Crystal & System & Method & Remark & Result \\
\hline
AlCl3 on bare C-type (bixbyite) In2O3(111) & not dissociated, surface concentration 0.56E14 cm-2 & RPBE-D3//r2SCAN+rVV10 & not checked against measurements & ΔE_ads relative to ½ Al2Cl6(g) -2.17 eV \\
a-In-Ga-O (cation ratio In:Ga = 3:1) & In atom (bonded to 5 O and 1 H; to 6 O without the defect; 1.98 Å from the defect) at an O vacancy holding two H (charge 0; as two H on metals; the missing O was bonded to 1 In and 2 Ga; nearest metals Ga at 1.8 Å, In at 2.2 Å, Ga at 2.5 Å, Ga at 2.9 Å and Ga at 3.5 Å) & HSE06 on r2SCAN geometries & such values missed their lab check, which had only other elements; a learned potential made the glass & C_Q(¹¹⁵In) 118 MHz \\